First-principles data

We ran r2SCANh on KAuO2 (space group Pmmm, no. 47) and found that its E_form is -0.87 eV atom⁻¹.
We ran r²SCAN on TiMnCuBe3 (space group R3m, no. 160) and found that its mean atomic volume is 10.9 Å³/atom.
When TlOH (space group P-3m1, no. 164) is calculated with rev-vdW-DF2, the energy per unit area required to peel a layer from the bulk is 18.5 meV/Å^2.
We ran Slack's formula on r2SCAN's elastic constants on SrZrSiO5 (space group C2/c, no. 15) and found that its lattice thermal conductivity estimated with the Slack equation at 300 K is 5.0 W/mK.
When BaY(BO3)(CO3) (space group P21/m, no. 11) is calculated with r²SCAN, the magnetization M is 0.00 μB/atom.
When SrMgSn (space group Pnma, no. 62) is calculated with PBE, the E_form is -0.57 eV atom⁻¹.
We ran r²SCAN on KAg3S2 (space group P-3m1) and found that its calculated energy gap is 2.02 eV.
As measured, K2LiAlF6 (high-temperature form, P3m1) has a density of 2.996 g/cm³ (single crystal, directly measured density). We ran r2SCAN0 on elpasolite K2LiAlF6 and found that its calculated Eg^dir is 11.76 eV, its density ρ is 3.20 g/cm^3 and its signed distance to the hull of all other phases (positive above) is -33 meV per atom.
We ran r2SCAN+U+rVV10 on NaMnGe2O6 (space group C2/c, no. 15) and found that its density ρ is 4.64 g/cm^3 and its signed distance to the hull of all other phases (positive above) is -4 meV per atom.
When RbReN2 (space group Cmce, no. 64) is calculated with r²SCAN, the density ρ is 6.28 g/cm^3, the atomization energy per atom is 4.79 eV atom⁻¹ and the total density of states (TDOS) at EF is 0.16 per eV per atom.
When Sr2CoOsO6 (space group I4/m) is calculated with r²SCAN, the site magnetic moment (max.) is 2.70 μB, the net magnetization is 0.00 T, the absolute value of the spin polarization at EF is 0.0 % and the energy of the lowest non-ferromagnetic order relative to the ferromagnetic state is -116 meV per magnetic atom.
We ran r2SCAN+U on FeScO3 (space group P63/mmc, no. 194) and found that its elastic shear modulus is 82 GPa and its Young's modulus is 216 GPa.